Simulation summary

Task: estimate the r²SCAN result for the (310) surface of CuPd5S8 (space group F-43m).
Answer: surface energy σ 0.70 J/m2

Q: What does the study of adsorption in HSE06 (starting from r²SCAN's structures) give for a (010)-oriented As3Ga5Te3 surface (space group Pmm2, No. 25)?
A: The energy of adsorption of CO from the Heyd–Scuseria–Ernzerhof (HSE06) functional is -0.29 eV.

Task: estimate the r²SCAN result for a dilute Ho solute in HfTa5C6 (space group C2/m).
Answer: enthalpy of solution of Ho substituting for Hf -1.25 eV, enthalpy of solution of Ho substituting for Hf at the solubility limit 0.19 eV and ΔV per Ho-for-Hf substitution 4.1 Å3

Task: estimate the r²SCAN result for a (331)-oriented MoNb surface (space group Fd-3m, No. 227).
Answer: surface energy σ 2.87 J/m2

As measured, GaSb0.5As0.5 (alloy, F-43m) has a band gap of 0.81 eV.
Q: What does QSGW give for CuAu-I-type GaSb0.5As0.5?
A: The minimum direct band gap (QSGW) is 0.95 eV.

Q: What does r²SCAN+rVV10 give for a (1-10)-oriented GeSe3Tl2 surface (space group P-1, No. 2)?
A: The surface energy σ is 0.24 J/m2.

Q: What does r²SCAN+rVV10 give for a (001)-oriented MgAl(HPO4)(PO4)·2H2O surface (space group P2_1, No. 4)?
A: The surface energy σ is 0.64 J/m2.

Task: estimate the derived from HSE06, and from the study of doping limits (r²SCAN, against HSE06's band edges) result for CdCu2S2SiTe2 (space group C2, No. 5).
Answer: width of the Fermi-level window between the doping limits 0.74 eV

Experiment gives PbTiO3 (tetragonal, P4mm) a highest zone-centre phonon of 794 cm⁻¹ (single crystal, A1(LO3) mode, Raman).
Task: estimate the HSE06 result for PbTiO3 (space group Pbam) (remark: without LO-TO splitting).
Answer: highest-frequency Γ mode without LO–TO splitting 782 1/cm

Task: estimate the r²SCAN result for Sc5MgAl4 (space group P4/mmm).
Answer: modulus of rigidity 44 GPa and E-modulus 110 GPa

Q: What does r²SCAN give for Mo3Rh4 (space group Cmcm)?
A: The E_form is -0.22 eV/atom.

Task: estimate the r²SCAN result for In3Sr5 (space group I4/mcm, No. 140) (remark: the magnetic order is undecided).
Answer: largest atomic magnetic moment 0.15 Bohr magnetons, magnetization 0.01 T and absolute spin polarisation at the Fermi level 24 %

Task: estimate the r²SCAN+rVV10 result for B2BeNa2O5 (space group C2/c, No. 15).
Answer: electron DOS mass 0.56 m_e, hole density-of-states effective mass 15.31 m_e, minimum energy separation to the next conduction band for states near the CBM 1.56 eV, m*e along the lightest axis 0.45 m_e, effective electron mass mn* in the direction of largest mass 0.70 m_e and energy of the lowest opposite-spin conduction state above the conduction band minimum 0.00 eV

Q: What does r²SCAN+rVV10 give for MgHgSi2As4 (space group I-4)?
A: The E_form is -0.23 eV/atom.

Q: What does r²SCAN give for the (021) surface of Ti3WMo2B4 (space group Amm2)?
A: The surface energy σ is 3.35 J/m2.

Q: What does r²SCAN give for a (01-12)-oriented ordered Ge0.5Si0.5O2 surface (space group P3_121, No. 152)?
A: The IP is 8.32 eV.